First-principles data

Calculations on cubic In7Y (Fm-3m) with r²SCAN yield a density of 7.21 g/cm³, a cohesive energy of 2.84 eV/atom and a states at Fermi level of 0.45 per eV per atom.
With r²SCAN, we obtain for hexagonal RuScGe (P-62m) a density of 7.51 g/cm³, an energy above competing phases of -119 meV/atom, a cohesive energy of 5.58 eV/atom and a states at Fermi level of 0.28 per eV per atom.
With r²SCAN, we obtain for Suzuki-type CdNa6Cl8 a density of 2.51 g/cm³, an energy above competing phases of -6 meV/atom and a cohesive energy of 3.15 eV/atom.
Calculations on hexagonal Sn2Hf (P6222) with r²SCAN yield a density of 10.34 g/cm³, an energy above competing phases of -2 meV/atom, a cohesive energy of 4.56 eV/atom and a states at Fermi level of 0.38 per eV per atom.
Calculations on tetragonal ZnCdMg2S4 (I-42m) with r²SCAN yield a density of 3.28 g/cm³, an energy above competing phases of 22 meV/atom and a cohesive energy of 3.49 eV/atom.
With r²SCAN, we obtain for monoclinic Ta3GdO9 (P21/m) a density of 8.58 g/cm³, an energy above competing phases of -1 meV/atom and a cohesive energy of 7.41 eV/atom.
Calculations on La3AgSnSe7 (P63) with r2SCAN+rVV10 yield a density of 6.24 g/cm³, an energy above competing phases of -18 meV/atom and a cohesive energy of 4.83 eV/atom. As measured, it has a density of 6.29 g/cm³ (hexagonal, single crystal, X-ray density).
With r²SCAN, we obtain for SmCuIn2 (Cmcm) a density of 8.38 g/cm³, an energy above competing phases of 31 meV/atom and a states at Fermi level of 0.41 per eV per atom.
Calculations on tetragonal Ta3ZrC4 (I4/mmm) with r²SCAN yield a density of 12.28 g/cm³, an energy above competing phases of 15 meV/atom and a states at Fermi level of 0.29 per eV per atom.
Calculations on NiLuO3 perovskite (P21/c) with r2SCAN+U yield a density of 9.10 g/cm³ and an energy above competing phases of -5 meV/atom.
Calculations on monoclinic TiCu2Se3 (C2/m) with r2SCAN+rVV10 yield a density of 5.97 g/cm³, an energy above competing phases of -11 meV/atom and a cohesive energy of 4.31 eV/atom.
With r2SCAN+U, we obtain for monoclinic V2La5O12 (C2) a density of 5.73 g/cm³ and an energy above competing phases of 26 meV/atom.
Calculations on FeSi-type RuGe with r2SCAN+rVV10 yield a density of 10.19 g/cm³, an energy above competing phases of 3 meV/atom and a cohesive energy of 5.66 eV/atom.
Calculations on monoclinic Ti2In2O7 (C2/m) with r²SCAN yield a density of 4.82 g/cm³, an energy above competing phases of 33 meV/atom and a cohesive energy of 5.72 eV/atom.
Calculations on rhombohedral SnPbTe2 (R-3m) with r²SCAN yield a density of 7.17 g/cm³, an energy above competing phases of 6 meV/atom and a cohesive energy of 3.03 eV/atom.
With r²SCAN, we obtain for monoclinic La6N5 (C2/m) a density of 6.70 g/cm³, an energy above competing phases of -1 meV/atom, a cohesive energy of 5.73 eV/atom and a states at Fermi level of 0.31 per eV per atom.